## amorphous SiO2 after drying, with 1.4 free OH/nm² and exposed, strained Si centers, reacted trisilylamine (split into H6NSi2 (on Si) and SiH3 (on O)), surface coverage 0.69 nm⁻²
r2SCAN on r2SCAN+rVV10 geometries results
remark: one small patch, and a learned potential made the glass; the surface is metastable, as it has a lower form; other products may be lower
shift of the vacuum level by the adsorbate (relative to the adsorbate-free surface): -0.19 eV